Simulation summary

We ran r2SCAN meta-GGA on a neutral Ar interstitial in LaRhGa6 (space group P4/mmm) (32-atom cell, from the pure elements) and found that its E_f is 6.01 eV.
When the V(Hg)⁰ defect (site 4 of 4) in ordered Hg₀.₅Zn₀.₅Se₀.₂₅Te₀.₇₅ (space group Pm) (supercell size: 32 atoms, reference: pure elements) is calculated with r2SCAN meta-GGA (remark: doubtful), the E_f is 1.20 eV.
When a neutral Pt vacancy (13-fold site) in Ba3Pt7B2 (space group C2/m) (36-atom cell, from the pure elements) is calculated with HSE06 hybrid DFT (remark: doubtful: it includes the strain energy of another functional's geometry), the E_f is 2.18 eV.
We ran HSE06 hybrid DFT on the v(V)⁰ defect in ScV₂B₆ (space group P6/mmm) (supercell size: 27 atoms, reference: pure elements) (remark: doubtful: it includes the strain energy of another functional's geometry) and found that its E_f is 3.95 eV.
When a neutral Ag vacancy in CoNi2AgAl4 (space group P4/mmm) (32-atom cell, from the pure elements) is calculated with HSE06 hybrid DFT (remark: doubtful: it includes the strain energy of another functional's geometry), the E_f is -0.16 eV.
When the V(Ag)⁰ defect in IrAgCu₆ (space group P4/mmm) (supercell size: 32 atoms, reference: pure elements) is calculated with DFT (PBEsol), the E_f is 1.55 eV.
We ran r2SCAN meta-GGA on a neutral Te vacancy in CsAuTe2Se (space group C2/c) (40-atom cell, from the pure elements) and found that its E_f is 0.40 eV.
We ran SOGGA on a neutral Co-on-Mo antisite in MoCo3 (space group I4/mmm) (32-atom cell, Mo-rich) (remark: doubtful: it includes the strain energy of another functional's geometry) and found that its E_f is 0.97 eV.
We ran r2SCAN meta-GGA on the V(Ti)⁰ defect in Mg₂Ti₃AlS₈ (space group R3̄m) (supercell size: 28 atoms, reference: pure elements) and found that its E_f is 4.23 eV.
We ran MACE-MPA-0 (machine-learned potential) on a neutral Ba vacancy in BaIrNiAs2 (space group I-4m2) (25-atom cell, from the pure elements) and found that its E_f is 2.32 eV.
When the V(Pt)⁰ defect (site 3 of 4) in Ca₂Pt₇CuP₃ (space group I4̄m2) (supercell size: 26 atoms, reference: pure elements) is calculated with r2SCAN meta-GGA, the E_f is 1.30 eV.
We ran SOGGA on the Ti(Ru)⁰ defect (next to 1 Ga, 6 Ru and 7 Ti) in Ti₂Ru₃Ga (space group P3̄m1) (supercell size: 36 atoms, reference: pure elements) (remark: doubtful: it includes the strain energy of another functional's geometry) and found that its E_f is 0.83 eV.
We ran DFT (PBEsol) on a neutral Sn vacancy (site 5 of 5) in Au6AgSn5 (space group Pm) (24-atom cell, from the pure elements) and found that its E_f is 1.62 eV.
When the V(Zn)⁰ defect (site 2 of 3) in ordered Cd₀.₆₂₅Zn₀.₃₇₅S (space group P3m1) (supercell size: 48 atoms, reference: pure elements) is calculated with DFT (PBEsol), the E_f is 4.16 eV.
We ran r2SCAN+rVV10 on the V(Mn)⁰ defect in Rb₂NaMnH₆ (space group P3̄m1) (supercell size: 60 atoms, reference: pure elements) and found that its E_f is 1.70 eV.
When the V(Ag)⁰ defect in AuAg₂Sn (space group P4/mmm) (supercell size: 32 atoms, reference: pure elements) is calculated with r2SCAN meta-GGA, the E_f is 0.26 eV.